{"compound": "a free-standing (100) film of 6 cation layers cut from polar orthorhombic (Pca21) Hf0.5Zr0.5O2", "system": "polar axis c, Hf and Zr in alternate planes, with 2 HCl taken up on each face per 26 Å² cell", "method": "r2SCAN on r2SCAN+rVV10 geometries", "remark": "not checked against measurements", "specific surface energy (mean of both faces, relative to the crystal and free HCl at 0 K) [J/m2]": -0.02, "relative energy (references: bulk monoclinic P21/c and free HCl, 0 K) [meV per cation]": 50.2, "parent-crystal ΔE vs. bulk monoclinic (P21/c) [meV per cation]": 54.6, "ΔE_ads per HCl vs. the bare slab (exothermic if negative) [eV]": -1.288}
{"compound": "gas-phase reaction Ir(C2H4)2Cp → Ir(C2H4)2 + Cp", "method": "a collision-limit estimate on r2SCAN-D4//PBE0-D3(BJ) with Lindemann falloff", "remark": "not checked against measurements", "upper-limit log10 k (k in s⁻¹) at 300 °C with 100 Pa of N2 as bath gas": -10.6}
{"compound": "amorphous InGaZnO_x (In/Ga/Zn molar ratio 1/2/1)", "system": "O atom (bonded to 2 In and 1 Ga; 3.44 Å from the defect) at interstitial H (charge -1; as H on metal; nearest metals In at 1.8 Å, In at 2.6 Å, In at 3.2 Å, In at 3.4 Å and Ga at 3.4 Å)", "method": "DFT (r2SCAN)", "remark": "not checked against measurements; a learned potential made the glass; usually not the lowest form at this charge; without the cell's charged background, about 0.2 eV higher per unit of positive charge; with the core hole its sign may differ", "O 1s binding energy shift in the initial-state approximation, relative to the O mean in the pristine film [eV]": -0.02, "initial-state contribution to the O 1s binding energy shift, referenced to the same atom with no defect present [eV]": -0.19}
{"compound": "Rh(111) + 8.0 H/nm² (adsorbed on the bare surface)", "system": "0.75 nm² cell", "method": "r2SCAN+rVV10", "remark": "its electronic state is in doubt; r2SCAN+rVV10's magnetism here may be an artefact", "Q_Bader (mean, before modification) of surface Rh that ends up bonded to 1 added H [e]": -0.05, "mean QTAIM (Bader) atomic charge of surface Rh in the modified surface, 1 added H attached [e]": 0.03, "pre-modification average Rh–Rh back-bond distance (bonds that remain unbroken) at surface Rh sites that bind 1 added H [angstrom]": 2.668, "post-modification average Rh–Rh back-bond distance (unbroken bonds) at surface Rh sites with 1 added H [angstrom]": 2.669}
{"compound": "methylated a-SiO2 representing SiOCH, with surface densities of 2.8 nm⁻² for Si-CH3 and 1.4 nm⁻² for OH", "system": "AlCl3 adsorbed, 1.45 nm² cell", "method": "optB88-vdW//r2SCAN+rVV10", "remark": "not checked against measurements; one patch of a glass that a learned potential made; the slab may have a lower form", "ΔE_ads for the molecularly adsorbed state (negative = stable) [eV]": -1.42}
{"compound": "low-density a-InGaZnO4 model with ρ = 5.53 g·cm⁻³", "system": "O atom (bonded to 1 In, 2 Ga and 1 Zn at 1.90 to 2.17 Å) (the lower in coupling of 2 such), defect-free, quenched sample 5", "method": "LAK on r2SCAN geometries", "remark": "such values missed their lab check; a learned potential made the glass", "¹⁷O C_Q [MHz]": -2.26}
{"compound": "Zn–Pb pair (neutral atoms, isolated)", "system": "lowest electronic state found, relative to the separate atoms", "method": "scalar-relativistic PBE0", "remark": "not checked against measurements", "pair interaction energy at an interatomic distance of 0.35 Å [eV]": 8563.1, "pair interaction energy at an interatomic distance of 0.4 Å [eV]": 5888.5, "pair interaction energy at an interatomic distance of 0.45 Å [eV]": 4169.1, "pair interaction energy at an interatomic distance of 0.5 Å [eV]": 2989.1, "pair interaction energy at an interatomic distance of 0.6 Å [eV]": 1575.7, "pair interaction energy at an interatomic distance of 0.7 Å [eV]": 886.4}
{"compound": "bare CoSi2(111) slab whose topmost trilayer is Si–Co–Si", "system": "Se atom (bonded to 2 H, and to Co of the surface) of intact adsorbed H2Se, coverage 0.91 per nm²", "method": "r2SCAN+rVV10", "remark": "at best metastable, as a reacted form is lower", "bond length d(Se-H) [angstrom]": 1.49, "selenium–cobalt bond distance to the surface [angstrom]": 2.38, "perpendicular height above the outermost heavy atom of the adsorbate-free substrate [angstrom]": 2.0}
{"compound": "*MoO2Cl → *MoO2 + *Cl over Mo(111)", "method": "r2SCAN+rVV10//rev-vdW-DF2", "remark": "the same calculation in rev-vdW-DF2 missed its lab check", "barrier height from the adsorbed reactant to the transition state [eV]": 0.32}
{"compound": "amorphous InGaZnO_x (In/Ga/Zn molar ratio 3/1/2)", "system": "O atom (bonded to 2 In and 2 Zn; 3.28 Å from the defect) at an O vacancy (charge +2; the missing O was bonded to 1 In, 1 Ga and 2 Zn; nearest metals Zn at 2.3 Å, In at 2.7 Å, Zn at 2.7 Å, Ga at 2.9 Å and Ga at 3.3 Å)", "method": "HSE06 on r2SCAN geometries", "remark": "such values missed their lab check; a learned potential made the glass", "¹⁷O C_Q [MHz]": -2.33}
{"compound": "bond-breaking step that turns adsorbed AlH2F into adsorbed AlH2 plus fluorine adatom on Al/Ir-terminated IrAl(110)", "method": "rev-vdW-DF2", "remark": "the saddle has no imaginary mode on a rigid slab", "breaking Al-F bond distance at the TS [angstrom]": 3.26, "total net Bader charge of the adsorbed species in the TS geometry [e]": 0.16, "change in forward activation energy on including zero-point energy [eV]": -0.02}
{"compound": "Zn_Sn point defect in unsupported puckered 2D SnSe", "method": "r2SCAN+rVV10+SOC", "remark": "an unsure charge correction; such values missed their lab check", "ε(2+/0) − Ev [eV]": -0.39, "Ec − ε(2+/0) [eV]": 1.69, "(+2/0) charge transition level relative to the vacuum level [eV]": -5.03}
{"compound": "the gas-phase dissociative electron attachment e⁻ + SbO2 → SbO⁻ + O", "method": "B2GP-PLYP-D3(BJ)//ωB97X-D3(BJ)", "remark": "not checked against measurements", "thermochemical threshold Eth(0 K) [eV]": 1.47}
{"compound": "zincblende Si0.5Ge0.5", "system": "substitutional silver on the silicon site, an ordered alloy, in its lowest form at each charge", "method": "DD-r2SCAN", "remark": "the spin is unsure; not checked against measurements", "relaxation volume ΔV_rel of the -1 charge state, Fermi energy at the valence band edge [Å3]": 7.0, "relaxation volume for q = -1, EF at the CBM [Å3]": 9.6, "lower bound over defect orientations of the formation energy change per unit tensile biaxial strain in the (001) plane, charge -1, Fermi level at VBM [meV/%]": -86, "largest (most positive) strain derivative of the formation energy among defect orientations, (001) biaxial tension, charge state -1, Fermi level at the valence band maximum [meV/%]": -31, "lowest slope of formation energy vs. tensile strain among defect orientations, uniaxial stress along [110], charge -1, Fermi level at the valence band maximum [meV/%]": -86, "max ∂E_form/∂ε for [110] uniaxial stress, tension positive, maximum taken over orientations, charge state q = -1, εF = VBM [meV/%]": 3}
{"compound": "Na–Ga pair (neutral atoms, isolated)", "system": "lowest electronic state found, spin-unrestricted", "method": "scalar-relativistic CCSD(T)", "remark": "unlike r2SCAN's", "twice the total spin projection (2S_z) at 2.6 Å": 0.00}
{"compound": "rhombohedral ScHCl", "space_group": "No. 166", "system": "r2SCAN structure", "method": "HSE06 + Boltzmann transport with a constant mean free path", "remark": "the same calculation in r2SCAN missed its lab check; without dispersion, so weakly bound layers or chains may lie too far apart; so anisotropic that a polycrystal's value can lie far from the mean; numerically unsure, as it hardly conducts in one direction", "apparent carrier conc. n_Hall at 295 K (from magnitude of avg. RH) [×10²² cm⁻³]": 0.0667}
{"compound": "sp²-bonded amorphous BN", "system": "one NH3 molecule, at one cell's lowest site, centred 2.03 Å from the nearest atom of the undisturbed glass, closest contact N to B 1.53 Å, at rest", "method": "r2SCAN+rVV10", "remark": "the glass is a bond-switching model; bonds of the glass change; for the intact gas, which may also react with the glass", "highest harmonic vibrational wavenumber of the guest in the rigid glass [cm^-1]": 3380, "ω_harm of the guest (2nd highest mode, fixed host) [cm^-1]": 3290, "3rd highest guest harmonic frequency in the frozen-host approximation [cm^-1]": 3130, "4th largest harmonic wavenumber of the guest species with the host immobilized [cm^-1]": 1570, "5th largest harmonic wavenumber of the guest species with the host immobilized [cm^-1]": 1560, "6th largest harmonic wavenumber of the guest species with the host immobilized [cm^-1]": 1460}
{"compound": "noncentrosymmetric orthorhombic Pca2₁ polymorph of HfO2", "system": "(101) film at -3% biaxial strain, single domain, axis 1 the long one and 3 along the polarization as counted from fluorite", "method": "DFT (PBEsol)", "remark": "not checked against measurements", "piezoelectric stress coefficient e33 [C m⁻²]": -1.79, "piezoelectric stress coefficient e31 [C m⁻²]": -1.47, "piezoelectric stress coefficient e32 [C m⁻²]": -1.95, "piezoelectric stress coefficient e15 [C m⁻²]": -0.23, "piezoelectric stress coefficient e24 [C m⁻²]": 0.67}
{"compound": "electron-induced ion-pair dissociation of gaseous TiCl3(OAc) into the TiCl3⁻ anion and a rearranged OAc⁺ cation", "method": "PBE0-D3(BJ)//ωB97X-D3(BJ)", "remark": "not checked against measurements", "thermochemical threshold Eth(0 K) [eV]": 9.69}
{"compound": "clean ruthenium (0001) surface", "system": "reaction Ta(NMe2)5 → Ta(NMe2)4* + NMe2* (dissociative adsorption), 1.01 nm² cell", "method": "RPBE//r2SCAN+rVV10", "remark": "r2SCAN+rVV10 missed its lab check on barriers; crowded by its periodic images", "activation energy from the adsorbed state [eV]": 0.35, "ETS − E(separated reactants) [eV]": 2.87, "overall energy barrier (largest rise from any state to a later one) [eV]": 2.87}
{"compound": "sinoite (disilicon dinitride oxide)", "system": "substitutional phosphorus on the silicon site, charge -2, spin 1/2, about C1 symmetry", "method": "r2SCAN on HSE06 geometries", "remark": "this charge is never the stable one", "total net spin on nitrogen atoms [electrons]": 0.22, "total net spin on oxygen atoms [electrons]": 0.09, "total net spin on phosphorus atoms [electrons]": 0.65, "total net spin on silicon atoms [electrons]": 0.04}
{"compound": "[Si(C3H2O4)(C3H3O4)(OH)(H2O)2] in water", "system": "octahedral, singlet, ligand bound by 3 carboxyl O, protonated at carboxyl O; ligand, in any protonation state: malonate", "method": "ωB97M-V/SMD//B3LYP-D4 with no outer waters", "lowest silicon–carboxyl oxygen Wiberg bond order": 0.50, "greatest Wiberg BO of any Si–O(carboxy) bond": 0.54, "WBI of the Si–O(hydroxide) bond": 0.67, "min. Si–O(aqua) Wiberg bond order (WBO)": 0.39, "max Wiberg BO for Si–aqua bonds": 0.43}
{"compound": "gas-phase dissociative electron attachment e⁻ + Si(OMe)3(OCH2CF3) → Si(OMe)2(OCH2CF3) + OCH3⁻", "method": "B2GP-PLYP-D3(BJ)//ωB97X-D3(BJ)", "remark": "not checked against measurements", "thermochemical threshold Eth(0 K) [eV]": 3.84}
{"compound": "Si(100)-p(2×2) + 10.2 Br/nm², adsorbed on the bare buckled-dimer surface", "system": "1.18 nm² cell", "method": "r2SCAN+rVV10", "remark": "a rebuilt layer, which a real surface needn't reach; from a provisional projection", "average Br–Si ICOHP of added Br bonded to 1 Si [eV]": -6.30, "avg. Br-Si bond order from ICOBI, added Br on 1 Si": 0.91}
{"compound": "Si-substituted SnO2 (P42/mnm, 2.08% of the Sn sublattice, dopant concentration 5.7×10²⁰ cm⁻³)", "system": "periodic array of neutral dopants, at the undoped r2SCAN lattice, site symmetry mmm", "method": "DFT (r2SCAN)", "remark": "not checked against measurements", "mean nearest-neighbour distance of silicon [angstrom]": 1.855, "shortest bond length around Si [angstrom]": 1.840, "largest distance from Si to a nearest neighbor [angstrom]": 1.886, "shift of Si away from its nominal lattice site [angstrom]": 0.00, "average distance from the original host atom to its nearest neighbors before substitution [angstrom]": 2.064}
{"compound": "aqueous [Ga(N2H5)(OH)(H2O)4]³⁺", "system": "octahedral, singlet, ligand bound by 1 amine N, protonated at amine N; ligand, in any protonation state: hydrazine", "method": "ωB97M-V/SMD//B3LYP-D4 with no outer waters", "q_IAO(Ga) [e]": 1.37, "IAO fragment charge of the N2H5 ligand [e]": 1.16, "hydroxo ligand charge q(OH) from IAO population analysis [e]": -0.50, "IAO group charge averaged over the water ligands [e]": 0.24, "q_IAO(most positive H) [e]": 0.455}
{"compound": "an isolated pair of neutral Ge and Mo atoms", "system": "lowest electronic state found, relative to the separate atoms", "method": "scalar-relativistic CCSD(T)", "remark": "not checked against measurements", "pair interaction energy at an interatomic distance of 0.45 Å [eV]": 2849.1, "pair interaction energy at an interatomic distance of 0.5 Å [eV]": 2101.9, "pair interaction energy at an interatomic distance of 0.6 Å [eV]": 1104.6, "pair interaction energy at an interatomic distance of 0.7 Å [eV]": 619.8, "pair interaction energy at an interatomic distance of 0.8 Å [eV]": 372.8, "pair interaction energy at an interatomic distance of 0.9 Å [eV]": 234.7}
{"compound": "Li and In co-doped wurtzite ZnO (25% and 25% of cation sites, respectively)", "system": "stress-free, one quasi-random Zn24Li12In12O48 cell, single domain", "method": "DFT (PBEsol)", "remark": "not checked against measurements; the gap is narrow, which makes responses unsure", "piezoelectric stress coefficient e33 [C m⁻²]": 1.74, "piezoelectric stress coefficient e31 [C m⁻²]": -0.66, "piezoelectric stress coefficient e15 [C m⁻²]": -0.52, "e31,f piezoelectric coefficient of a substrate-clamped film [C m⁻²]": -1.88}
{"compound": "tetragonal (P42/nmc) Hf0.5Zr0.5O2 with Sr on 3.12% of the cation sites and compensating vacancies on 1.56% of the O sites", "system": "clamped to the polar phase's (111) plane at +2% biaxial strain, in its own lowest orientation, one quasi-random Zr16Hf15SrO63 cell", "method": "DFT (LDA)", "remark": "not checked against measurements; the tetragonal cell is distorted, and is tetragonal only on average", "smallest of the three pseudocubic lattice parameters [angstrom]": 5.063, "intermediate pseudocubic lattice constant [angstrom]": 5.069, "longest pseudocubic lattice parameter [angstrom]": 5.155}
{"compound": "Cl at an interstitial site in amorphous In-Ga-Zn oxide (In:Ga:Zn = 1:3:2 at. ratio)", "system": "at a site where it rests at charge -1 as a chloride ion, with Cl bonded to Ga at 2.42 Å, In at 2.70 Å, Zn at 2.78 Å, Fermi level at the conduction band minimum, against ½Cl2", "method": "HISS", "remark": "a learned potential made the glass; not checked against measurements; one site in one model", "E^f (q = -1) [eV]": -1.62}
{"compound": "second intermediate in the aqueous cleavage of the Si-Si bond of SiH(SiH3)(OH)-SiH3 (a cluster model of silicon) by water", "system": "3 further explicit waters, in pure water, associative path; at this point: with the bond broken and a new group on the center", "method": "B3LYP-D4/C-PCM", "distance between the central Si and the leaving Si [angstrom]": 4.121}
{"compound": "an O vacancy near the interface of amorphous Al2O3 on β-Ga2O3(-201)", "system": "1.0 Å into the amorphous Al2O3 from interface 2, total charge +1, reaction: H in the O vacancy → the vacancy + H on a nearby anion", "method": "HSE06 + transition-state theory with a kT/h prefactor", "remark": "one path at one site in one model; not checked against measurements", "log10 of the ZPE-corrected forward rate constant in s⁻¹ at 125 °C": -24.0, "log10 of the ZPE-corrected forward rate constant in s⁻¹ at 400 °C": -8.7}